Compound & Symmetry & Case & observed & Theory & Theoretical band gap [eV] \\
\hline
scandium gallium aluminum oxide ScGa$_{2}$AlO$_{6}$ & C2/c & - & - & HSE06 & 4.94 \\
YNb2B6 & - & (10-10) film, about 14 Å thick ({11-20} on the underlying hexagonal axes), with Cr for the outermost Nb & - & HISS & 0.00 \\
Y-Zn-Ga compound Y$_{3}$Zn$_{2}$Ga & P4/mmm & - & - & HSE06 & 0.00 \\
lanthanum cobalt palladium antimonide LaCoPdSb$_{2}$ & P4/nmm & (110) facet, 6.8 Å thick film & - & r²SCAN & 0.00 \\
barium calcium gallium phosphide Ba$_{2}$CaGa$_{2}$P$_{4}$ & C2/m & - & - & HSE06 & 0.92 \\
Mo$_{2}$C (dimolybdenum carbide) & Pnnm & (110) facet, 10.4 Å thick film & bulk MoC0.5 (alloy, β, hexagonal, P63/mmc): band gap 0 eV (a metal, no gap) & HISS & 0.00 \\
hafnium zirconium bismuth antimonide HfZrBiSb & - & (11$\bar{2}$0) thin film, slab thickness of about 10 Å & - & r²SCAN & 0.00 \\
NaMnCl$_{3}$ (sodium manganese trichloride) & R$\bar{3}$ & - & - & r²SCAN & 3.47 \\
β′-Cu$_{4}$Ti & - & - & - & r²SCAN & 0.00 \\
Ta-Mo compound Ta$_{3}$Mo & P2$_{1}$/m & (010) facet, 6.9 Å thick film & - & BEEF-vdW & 0.00 \\
indium manganese gallium fluoride InMnGaF$_{6}$ & P312 & (11$\bar{2}$0) facet, 5.4 Å thick film & - & HISS & 5.21 \\
titanium molybdenum carbide TiMoC & - & (11$\bar{2}$0) thin film, approximately 8 Å thick, with Zr on the outermost Ti sites & - & HSE06 & 0.00 \\
HfZrAg & P4/nmm & (100) surface, 4.6 Å film & - & HSE12 & 0.00 \\
Zn5TeS2Se2 & P1 & - & - & evGW0@PBEsol & 2.77 \\
barium osmium hydride Ba$_{2}$OsH$_{6}$ & Fm$\bar{3}$m & (111) facet, 13.8 Å thick film & - & N12-SX & 1.91 \\
CoNiAs & Pnma & - & - & r²SCAN & 0.00 \\
β-arsenic tritelluride & R$\bar{3}$m & 2D slab, layer number N = 1 & bulk As2Te3 (monoclinic, C2/m): band gap 1.0 eV (0 K) & MS2 & 0.65 \\
RbKCl2F12 & R-3 & - & - & HSE06 & 4.65 \\
ordered In$_{0.2}$Al$_{0.8}$As$_{0.8}$Sb$_{0.2}$ & R3m & (11$\bar{2}$0) facet, 6.2 Å thick film & - & HISS & 1.01 \\
BaAu2InSn & I-4m2 & (100) surface, 6.9 Å film & - & LDA & 0.00 \\
AlGa$_{6}$BP$_{4}$Sb$_{4}$ & Cm & - & - & PBEsol & 0.00 \\
Y-Pt-Al compound YPt$_{2}$Al & R$\bar{3}$m & (11$\bar{2}$0) facet, 4.3 Å thick film & - & optB88-vdW & 0.00 \\
Lu-Ni-In compound Lu$_{2}$Ni$_{2}$In & P4/mbm & - & - & r2SCAN+SOC & 0.00 \\
MgNi2In4 & R-3m & (10-11) surface, 7.4 Å film & - & PBEsol & 0.00 \\
TlCaTeI & R3m & 2D slab, N = 3 layers & - & HISS & 0.00 \\
RuB (ruthenium monoboride) & I4$_{1}$md & (110) facet, 5.0 Å thick film & - & r²SCAN & 0.00 \\
La-Rh-Ni-Sn compound La$_{3}$RhNi$_{2}$Sn$_{3}$ & - & (10$\bar{1}$0) thin film, thickness ≈ 13 Å, indices referred to the ordered cell, Pr substituted for the outermost La & - & PBEsol & 0.00 \\
Mo-Ru compound MoRu$_{3}$ & Cmcm & - & - & HSE06 & 0.00 \\
hafnium niobium vanadium nitride Hf$_{2}$NbVN$_{4}$ & Cm & (010) facet, 4.7 Å thick film & - & rMS-RPBEl & 0.00 \\
NbCo5 & Cmmm & (100) surface, 7.1 Å film & - & HSE06 & 0.00 \\
Sc-Ga-Sn compound Sc$_{2}$GaSn$_{3}$ & - & (001) thin film, thickness ≈ 8 Å, indices referred to the ordered cell, Ge substituted for the outermost Sn & - & HISS+SOC & 0.00 \\
Ta2W3 & - & (001) film, about 8 Å thick ({100} on the underlying cubic axes), with Nb for the outermost W & - & PBEsol & 0.00 \\